Calculations on the AlFeMnV (110) surface (space group F-43m, cubic) (t_film = 6.0 Å) with r2SCAN meta-GGA (remark: doubtful) yield a vacuum work function of 4.7 eV. With HSE06 hybrid DFT, we obtain for the La4SrSe5 (110) surface (space group I4/mmm, tetragonal) (t_film = 9.1 Å) a vacuum work function of 2.2 eV. With r2SCAN+D3(BJ)-ATM, we obtain for the (10-10) surface of YZn2Ga (space group P63/mmc) (3.7 Å film) a vacuum work function of 3.4 eV. With vdW-DF-C09, we obtain for the NiMoTiHf (110) surface (space group P4mm, tetragonal) (t_film = 9.0 Å) a vacuum work function of 3.9 eV.